DFT results

PET-OMat, anharmonic (SCPH), on a structure that the potential relaxed and DFT didn't run on Ba2Sn (P-62m, No. 189), temperature: 600 finished: static frequency of the softest supercell mode at 600 K from SCPH with an MLIP = 22 cm⁻¹, static-limit frequency of the lowest-lying mode that doubles the unit cell, from SCPH at 600 K with a machine-learned force field = 22 cm⁻¹, static SCPH frequency of the lowest zone-center optical mode at 600 K using an MLIP = 41 cm⁻¹, SCPH anharmonicity parameter σ at T = 600 K with quantum nuclear motion, using a machine-learning interatomic potential = 0.39, SCPH atomic volume at 600 K using a machine learning interatomic potential = 46.82 Å³/atom, F_vib(600 K, SCPH, MLIP) = -295.5 meV per atom
PET-OMat, anharmonic (SCPH), on a structure that the potential relaxed and DFT didn't run on Na2PdAs2 (Cmcm, No. 63), temperature: 600 finished: static frequency of the softest supercell mode at 600 K from SCPH with an MLIP = 18 cm⁻¹, static-limit frequency of the lowest-lying mode that doubles the unit cell, from SCPH at 600 K with a machine-learned force field = 18 cm⁻¹, static SCPH frequency of the lowest zone-center optical mode at 600 K using an MLIP = 38 cm⁻¹, σ^A(600 K) from SCPH using an ML potential = 0.44, SCPH atomic volume at 600 K using a machine learning interatomic potential = 24.79 Å³/atom, F_vib(600 K, SCPH, MLIP) = -209.6 meV per atom